Calculated properties

Task: estimate the G0W0 from PBEsol result for Ta3Ca2Na2O10 (space group I4/mmm) (start: PBEsol).
Answer: quasiparticle weight Z at the Fermi level by G0W0 from PBEsol 0.61, narrowing of the bands at the Fermi level by G0W0 from PBEsol -6 % and occupied bandwidth by G0W0 from PBEsol 1.24 eV

Q: What does G0W0 from PBEsol give for Sn4LiS8 (space group R-3m) (start: PBEsol)?
A: The quasiparticle weight Z at the Fermi level by G0W0 from PBEsol is 0.646, the narrowing of the bands at the Fermi level by G0W0 from PBEsol is -10 % and the occupied bandwidth by G0W0 from PBEsol is 1.20 eV.